Simulation summary

## product complex of the gas-phase Cl/acac exchange between Co(acac)2 and SiH2Cl2, giving Co(acac)Cl + SiH2ClOC(CH3)(CHC(CH3)(O)), quartet; acac: acetylacetonate
ωB97X-D3(BJ) results
silicon–oxygen distance for the bond that the reaction forms: 1.72 Å
Si-O MBO (bond formed on reaction): 1.57

## intermediate no. 3 in the hydrolytic cleavage of the Si-O linkage of Si(OH)2F-OSi(OH)3, a SiO2 cluster model, in water, 2 further explicit waters, in pure water, associative path; at this point: adduct
B3LYP-D4/C-PCM results
distance between the central Si and the leaving O: 1.916 Å